Calculated properties

crystal & system & method & remark & quadrupole coupling C_Q of ¹⁷O [MHz] \\
\hline
low-density a-InGaZnO4 model with ρ = 5.24 g·cm⁻³ & O atom (bonded to 3 In and 1 Zn at 1.99 to 2.40 Å), non-defective cell, melt-quench realization 7 & LAK on r2SCAN geometries & such values missed their lab check; a learned potential made the glass; the sign means little, as η is near 1 & -3.05 \\